| formula | space group | case | theory | enthalpy of solution of Bi [eV] | E_sol(Bi) at the solubility limit [eV] | lattice volume change per dissolved bismuth atom [Å^3] |
|---|---|---|---|---|---|---|
| Co₇NiSi₁₆ | Fm-3m | Bi in dilute solid solution | r2SCAN | 3.14 | 3.14 | 14.8 |
| beta-ZrSi | - | Bi in dilute solid solution | PBEsol | 1.71 | 1.98 | 13.5 |